When RuO4 adsorbed on a full inhibitor layer of (dimethylamino)trimethylsilane (bound by SiMe3(NMe2) + H* → SiC3H9* + C2H7N; 2.8 per nm²) on OH-terminated amorphous SiO2 (4.1 OH nm⁻²) (supercell area of 1.45 nm²) is calculated with r²SCAN+rVV10 (remark: one patch of a glass that a learned potential made; the slab has a lower form), the shortest distance from the molecule's O to the surface's H is 2.06 Å, the height of the precursor's Ru above the undisturbed layer's top heavy atom is -1.6 Å and the net Bader charge of the adsorbed molecule is -0.07 e.

When Si-doped Σ19 (116)[1-10] symmetric tilt grain boundary in bcc Mo (1 solute atom per 0.61 nm²) is calculated with DFT (PBEsol) (remark: the same calculation in r2SCAN missed its lab check), the segregation energy from a substitutional site in bulk Mo (negative if bound) (most stable site) is -1.51 eV.

We ran PBEsol ΔSCF on HSE06 geometries on a Si atom (bonded to 1 H at 1.59 Å and 4 O at 1.64 to 1.81 Å; bonded to the added H; 2.4 Å into the amorphous SiO2 from the interface) at interstitial H (charge -1; 0.9 Å into the amorphous SiO2 from the interface) in a stack of HfO2 on SiO2 (both amorphous) (remark: atoms' shifts narrowly missed their lab check; one small model of the interface; the frozen core made Si's shifts 12% too large in test molecules; not converged with the cell's size) and found that its core-level Si 2p binding-energy shift (relative to the same atom without the defect) is -0.32 eV and its initial-state part of the Si 2p shift (relative to the same atom without the defect) is -0.11 eV.

When the surface dissociation step SiF3I* + * → SiF3* + I* on Ni/Si-terminated NiSi(111) is calculated with harmonic transition-state theory on RPBE//rev-vdW-DF2 (remark: the reactant is unbound in this method, so this means little), the log10 of the forward rate constant in s⁻¹ (200 °C) is 7.3, the log10 of the forward rate constant in s⁻¹ (300 °C) is 8.2 and the log10 of the forward rate constant in s⁻¹ (400 °C) is 8.8.

When the gas-phase dissociation GeH2I2 → GeHI2 + H is calculated with PBE0-D3(BJ)//ωB97X-D3(BJ) (remark: not checked against measurements), the bond dissociation energy at 0 K is 3.07 eV.

We ran optB88-vdW//rev-vdW-DF2 on CH3C(CH3)CH3(a) → CH3CCH3(a) + CH3(a), TiN(100), N/Ti termination (remark: the same calculation in rev-vdW-DF2 missed its lab check) and found that its activation barrier from the adsorbed reactant is 2.04 eV.

When one impact of a neutral 15 eV He atom on clean (100) surface of tungsten (0° off-normal, 0 K slab, initial line of flight 0.42 Å from W in the top layer and 1.76 Å from W at z = 1.5 Å, depth z positive into the slab from the outermost host atom) is calculated with r²SCAN molecular dynamics (remark: one trajectory, not a mean), the kinetic energy of the projectile (at 14.7 fs) is 12.95 eV, the kinetic energy of the projectile (at 17.3 fs) is 13.57 eV, the kinetic energy of the projectile (at 19.8 fs) is 13.91 eV, the kinetic energy of the projectile (at 22.3 fs) is 14.02 eV, the kinetic energy of the projectile (at 24.8 fs) is 14.06 eV and the kinetic energy of the projectile (at 27.3 fs) is 14.07 eV.

We ran HISS + transition-state theory with r²SCAN prefactors on interstitial hydrogen in amorphous indium gallium oxide (In:Ga = 1:5) (180-atom supercell, sample 2) (remark: a learned potential made the glass; the activation energy is too high, to judge by measurements) and found that its activation energy of the defect's diffusivity (charge +1, 100 to 400 °C) is 1.22 eV and its log10 of the diffusivity's Arrhenius prefactor in cm²/s (charge +1, 100 to 400 °C) is -2.6.